First-principles data

With DFT-HSE06, we obtain for ScWO₄ (010) [Cmmm] (3.5 Å thick film) (remark: doubtful) a work function of 3.28 eV.
Calculations on a tungsten substitutional on zirconium (W_Zr) (next to 4 Hf, 4 Zn and 4 Zr) in HfZr₄Zn₃ [P4/mmm] (1 out of 16) with DFT-PBEsol yield a lattice constant a of 3.135 Å, a lattice constant c of 15.21 Å, a mean distance from the doped site to its 12 nearest neighbours of 2.950 Å and a change in volume per atom of -1.309 %.
Calculations on the (001) surface of LaNi4In6 [I-42m] (14.2 Å film) with BEEF-vdW (remark: doubtful: it includes the strain energy of another functional's geometry) yield a surface energy of 1.18 J/m2.
With rev-vdW-DF2, we obtain for a 2D form of Hf₂ZrNbS₈ [Pm] (1L) a density of states within about 0.2 eV of the Fermi level of 0.353 states/eV per atom.